Simulation summary

HSE06 predicts that a Fe-on-vanadium substitution in Ta2NbVN4 (P-6m2) (substituted fraction x = 1/4) (remark: doubtful: the cell isn't fully relaxed) has a ΔE_sub of 2.84 eV.
HSE06+D3(BJ) predicts that a Cl-on-S substitution in 2H-niobium disulfide (P63/mmc) (substituted fraction x = 1/16) (remark: doubtful: it includes the strain energy of another functional's geometry) has a ΔE_sub of -0.89 eV.
r2SCAN+D3(BJ)-ATM predicts that Cl substituting for Se in Cd4AsSe2I (I-42m) (1 in 8) has a ΔE_sub of 0.45 eV.
r2SCAN+D3(BJ)+SOC predicts that Ba substituting for Sr (14-fold site) in Sr10Si10O (C2/m) (1 in 20) (remark: doubtful: it includes the strain energy of another functional's geometry) has a ΔE_sub of 0.82 eV.
r2SCAN predicts that a Lu-on-Ta substitution in Ta2Si (ditantalum silicide) (I4/mcm) (substituted fraction x = 1/16) has a ΔE_sub of 0.62 eV.
r2SCAN predicts that a Na-on-Zr substitution (14-fold site) in Zr5Ga4 (P63/mcm) (substituted fraction x = 1/20) has a ΔE_sub of 1.99 eV.
optB88-vdW gives a Sb-on-Ru substitution in B2 ruthenium aluminide (Pm-3m) (substituted fraction x = 1/16) (remark: doubtful: it includes the strain energy of another functional's geometry) a ΔE_sub of 2.03 eV.
r2SCAN gives an Ag-on-Sb substitution in famatinite Cu3SbS4 (I-42m) (substituted fraction x = 1/4) a ΔE_sub of 0.95 eV.
SG4 gives a Ga-on-Al substitution in MgY2Al (P4/mmm) (substituted fraction x = 1/8) (remark: doubtful: it includes the strain energy of another functional's geometry) a ΔE_sub of -0.35 eV.
r2SCAN predicts that Mo substituting for Ge in alpha-quartz GeO2 (P3121) (1 in 9) has a ΔE_sub of 1.00 eV.
HSE06 predicts that a P-on-Ge substitution (site 1 of 3) in Si8C5Ge3 (Cm) (substituted fraction x = 1/6) has a ΔE_sub of -0.81 eV.
HSE06 predicts that a Fe-on-Zn substitution (site 5 of 5) in CdZn5S2Se4 (P1) (substituted fraction x = 1/10) (remark: doubtful: it includes the strain energy of another functional's geometry) has a ΔE_sub of 0.12 eV.